Relaxed structures from a DFT study of interstitial P in Al7BN8 (Cm)

They can include metastable forms and reference structures, such as a clean host or a free molecule. Learned potentials proposed many of the starting structures, and made any amorphous part.

A periodic cell (Al42B6N48P, charge -1), relaxed in r2SCAN with forces of up to 0.32 eV/Å left:
97
Lattice="9.7657 0 0.0055 4.8829 -9.1373 0.0027 -0.0177 0 -10.5579" pbc="T T T"
Al 9.917 -9.134 -10.536
N 12.911 -6.156 -10.505
Al 5.005 -6.138 -10.515
Al 9.796 -6.125 -10.534
Al 9.71 -0.054 -10.49
N 3.163 -0.009 -10.536
Al 7.383 -4.579 -9.811
Al 7.402 -1.534 -9.766
Al 2.548 -4.625 -9.652
N 10.454 -4.612 -9.67
Al 2.562 -1.524 -9.654
N 10.494 -1.548 -9.691
N 5.499 -7.667 -9.618
Al 7.377 -7.679 -9.639
Al 12.336 -7.717 -9.567
N 10.423 -7.618 -9.606
N 5.505 -4.565 -9.627
N 5.496 -1.558 -9.642
N 8.256 -0.549 -8.397
N 8.091 -4.833 -8.061
P 7.945 -2.996 -8.041
Al 4.897 -7.677 -7.855
Al 9.965 -4.559 -7.887
Al 9.843 -1.511 -7.942
N 7.949 -7.809 -7.79
Al 9.86 -7.615 -7.845
N 3.051 -4.607 -7.786
Al 4.949 -4.605 -7.836
Al 4.984 -1.507 -7.849
N 3.084 -1.406 -7.782
N 12.786 -7.237 -7.705
Al 12.29 -8.903 -7.021
Al 7.384 -6.198 -7.011
N 5.55 -6.118 -6.99
N 10.603 -6.069 -6.984
B 12.236 -6.012 -6.967
N 0.892 -0.018 -7.001
B 2.477 -0.019 -6.999
N 5.581 -0.003 -6.979
Al 2.535 -3.005 -6.931
N 10.484 -3.033 -6.923
N 5.569 -3.064 -6.788
B 7.019 -3.003 -6.476
N 12.749 -6.044 -5.352
N 3.001 -0.014 -5.372
N 12.897 -9.131 -5.289
Al 4.872 -6.102 -5.272
N 7.998 -6.099 -5.271
Al 9.879 -6.081 -5.258
Al 0.139 -0.011 -5.278
Al 4.882 -0.001 -5.269
N 7.778 -3.062 -5.196
N 3.069 -3.04 -5.163
Al 9.763 -3.042 -5.247
Al 4.883 -3.061 -5.075
N 5.497 -7.603 -4.356
Al 7.375 -7.606 -4.371
N 10.381 -7.63 -4.367
Al 12.264 -7.615 -4.382
Al 7.336 -4.68 -4.292
N 5.47 -4.628 -4.303
N 10.341 -4.551 -4.326
Al 2.453 -4.545 -4.314
Al 2.461 -1.535 -4.325
N 5.473 -1.484 -4.319
N 10.353 -1.538 -4.33
Al 7.343 -1.423 -4.32
Al 4.954 -7.65 -2.57
N 12.808 -7.728 -2.573
Al 9.835 -7.615 -2.585
N 7.924 -1.385 -2.563
N 7.92 -7.52 -2.54
N 7.92 -4.759 -2.521
Al 4.941 -4.599 -2.53
Al 9.835 -4.603 -2.545
N 3.038 -4.468 -2.489
N 3.036 -1.658 -2.501
Al 4.938 -1.526 -2.545
Al 9.838 -1.513 -2.548
N 10.576 -9.135 -1.756
B 12.237 -9.125 -1.766
Al 7.393 -3.055 -1.803
N 10.623 -3.064 -1.755
N 5.713 -6.122 -1.716
B 7.362 -6.143 -1.721
N 10.438 -6.12 -1.708
Al 12.278 -6.134 -1.669
B 2.475 -3.071 -1.713
N 5.554 -3.059 -1.732
N 0.659 -0.008 -1.686
Al 2.496 -0.014 -1.681
N 7.844 -0.001 -0.316
N 7.896 -6.157 -0.181
N 8.097 -3.075 -0.159
N 3.046 -3.079 -0.137
Al 4.923 -3.061 0.001
Al 9.956 -3.068 0.004
